Simulation summary

evGW@r2SCAN predicts that Mg2Hg2Zn3S7 [Cm] has a theoretical band-gap energy of 2.9 eV.

HSE06 predicts that Ni2CuIn2 [P-3m1] (+3% biaxial strain in the (0001) plane) has a theoretical band-gap energy of 0.0 eV.

HSE06 gives Sb4Te4Se3S [P1] (-1% uniaxial strain along [010]) a theoretical band-gap energy of 0.0 eV.

mBEEF gives β-diplatinum silicide (+3% shear strain between [1-100] and [11-20]) a theoretical band-gap energy of 0.0 eV.

vdW-DF-cx gives V3RhPt4 [Amm2] (at 8 GPa) a theoretical band-gap energy of 0.0 eV.

BEEF-vdW predicts that Sb4S3Se2Te [P3m1] (-1.5% uniaxial strain along [1-100]) has a theoretical band-gap energy of 0.5 eV.

r2SCAN gives ZrRuFePb [F-43m] a theoretical band-gap energy of 0.0 eV.

mBEEF gives HfTi2S6 [C2/m] a theoretical band-gap energy of 0.5 eV.

WC predicts that ordered LuW0.5Mo0.5 [P4mm] has a theoretical band-gap energy of 0.0 eV.

PBEsol predicts that Cd2HgSe3 [Imm2] has a theoretical band-gap energy of 0.0 eV.

HSE06 predicts that RbLiPtF6 [P312] has a theoretical band-gap energy of 5.0 eV.

PBEsol predicts that YLu2TaO7 [Cmcm] (+2.25% biaxial strain in the (001) plane) has a theoretical band-gap energy of 3.1 eV.